When the reaction HfCp(NMe2)3 → C11H22HfN3* + H* (by C-H scission; HfCp(NMe2)3 = (cyclopentadienyl)tris(dimethylamido)hafnium) at a full inhibitor layer of acetylacetone (enol) (bound by Hacac → C5H7O2* + ½ H2; 2.7 per nm²) on bare tungsten(110) (cell footprint 1.48 nm², gas pressure set to 10 Pa) is calculated with transition-state theory on optB88-vdW//r²SCAN+rVV10 (remark: not checked against measurements; with estimated vibrations), the activation energy of the reaction from the adsorbed state, from the local Arrhenius slope at 250 °C is 2.21 eV, the log10(k/s⁻¹) from the adsorbed state at 250 °C is -13.0 and the log10 of the probability of reaction per gas-surface collision at 250 °C is -23.9.
We ran transition-state theory on optB88-vdW//r²SCAN+rVV10 on the reaction Mo(NMe2)4 → C8H23MoN4* + H* (by C-H scission, on the surface's metal atoms; Mo(NMe2)4 = tetrakis(dimethylamido)molybdenum) on bare TiN(100) (1.16 nm² cell, gas at 10 Pa) (remark: r2SCAN+rVV10 missed its lab check on sticking probabilities; crowded by its periodic images; the path was followed in a higher electronic state) and found that its activation energy of the reaction from the adsorbed state, from the local Arrhenius slope at 250 °C is 0.06 eV, its log10(k/s⁻¹) from the adsorbed state at 250 °C is 11.1 and its log10 of the probability of reaction per gas-surface collision at 250 °C is 0.0.
We ran transition-state theory on rev-vdW-DF2//r²SCAN+rVV10 on the reaction O-H* + PH3 → O-PH2* + H2 on a-SiO2 (4.1 OH/nm²) (cell footprint 1.45 nm², gas pressure set to 10 Pa) (remark: this method missed its lab check on sticking probabilities; one patch of a glass that a learned potential made; the slab has a lower form) and found that its activation energy of the reaction from the adsorbed state, from the local Arrhenius slope at 250 °C is 2.70 eV, its log10(k/s⁻¹) from the adsorbed state at 250 °C is -15.0, its base-10 logarithm of the reverse rate coefficient in s⁻¹ at 250 °C is -11.7 and its log10 of the probability of reaction per gas-surface collision at 250 °C is -26.3.
We ran transition-state theory on optB88-vdW//r²SCAN+rVV10 on the reaction HfCp(NMe2)3 → C11H22HfN3* + H* (by C-H scission; HfCp(NMe2)3 = (cyclopentadienyl)tris(dimethylamido)hafnium) at a full inhibitor layer of iodoethane (bound by EtI → C2H5* + I*; 2.7 per nm²), less one molecule per cell, on bare copper(111) (cell footprint 1.48 nm², gas pressure set to 10 Pa) (remark: not checked against measurements; with estimated vibrations) and found that its activation energy of the reaction from the adsorbed state, from the local Arrhenius slope at 250 °C is 0.58 eV, its log10(k/s⁻¹) from the adsorbed state at 250 °C is 7.1 and its log10 of the probability of reaction per gas-surface collision at 250 °C is -1.1.
We ran transition-state theory on r²SCAN+rVV10 on the reaction C2H3O2* + H2O → AcOH + OH* at a full inhibitor layer of acetic acid (bound by AcOH + OH* → C2H3O2* + H2O; 4.5 per nm²) on hydroxylated m-ZrO2(-111), bridging OH coverage 4.5 nm⁻² (cell footprint 1.33 nm², gas pressure set to 10 Pa) (remark: this method missed its lab check on layers' densities and losses; a higher saddle may lie on the way; the saddle may be that of another motion) and found that its activation energy of the reaction from the adsorbed state, from the local Arrhenius slope at 250 °C is 1.40 eV, its lg(A/s⁻¹) for the forward reaction of the adsorbed reactant, T = 250 °C is 12.8, its log10(k/s⁻¹) from the adsorbed state at 250 °C is -0.7, its base-10 logarithm of the reverse rate coefficient in s⁻¹ at 250 °C is 11.4 and its log10 of the probability of reaction per gas-surface collision at 250 °C is -8.8.
We ran transition-state theory on optB88-vdW//r²SCAN+rVV10 on the reaction Cl* + B2H6 → H* + B2H5Cl on Si0.5Ge0.5(100)-(2×1):Cl (1 Cl per dimer atom) (cell footprint 1.22 nm², gas pressure set to 10 Pa) (remark: r2SCAN+rVV10 missed its lab check on sticking probabilities; a lower path may exist; one random arrangement of the alloy) and found that its activation energy of the reaction from the adsorbed state, from the local Arrhenius slope at 250 °C is 1.64 eV, its log10(k/s⁻¹) from the adsorbed state at 250 °C is -4.8, its base-10 logarithm of the reverse rate coefficient in s⁻¹ at 250 °C is 0.6 and its log10 of the probability of reaction per gas-surface collision at 250 °C is -17.5.
We ran transition-state theory on optB88-vdW//r²SCAN+rVV10 on the reaction [C2H3O2]* + Ru(cymene)(chd) → [C2H3O2]Ru(cymene)* + chd (Ru(cymene)(chd) = (1,3-cyclohexadiene)(p-cymene)ruthenium) at a full inhibitor layer of acetic acid (bound by AcOH → C2H3O2* + ½ H2; 7.6 per nm²) on bare ruthenium(0001) (cell footprint 1.57 nm², gas pressure set to 10 Pa) (remark: not checked against measurements; from a constrained structure, not a true saddle; the constraint may raise the top; with estimated vibrations) and found that its activation energy of the reaction from the adsorbed state, from the local Arrhenius slope at 250 °C is 2.77 eV, its log10(k/s⁻¹) from the adsorbed state at 250 °C is -14.4 and its log10 of the probability of reaction per gas-surface collision at 250 °C is -29.5.
We ran transition-state theory on r²SCAN+rVV10 on the reaction Mo(NtBu)2(NMe2)2 → Mo(NtBu)2(NMe2)* + NMe2* (Mo(NtBu)2(NMe2)2 = bis(tert-butylimido)bis(dimethylamido)molybdenum) at a full inhibitor layer of pyridine (bound by pyridine → C5H4N* + ½ H2; 4.6 per nm²), less one molecule per cell, on bare Mo(110) (1.54 nm² cell, gas at 10 Pa) (remark: not checked against measurements; from a constrained structure, not a true saddle; its electronic state is in doubt; the top may be a constrained point on the way into the layer; with estimated vibrations) and found that its activation energy of the reaction from the adsorbed state, from the local Arrhenius slope at 250 °C is 2.10 eV, its lg(A/s⁻¹) for the forward reaction of the adsorbed reactant, T = 250 °C is 9.5 and its log10(k/s⁻¹) from the adsorbed state at 250 °C is -10.8.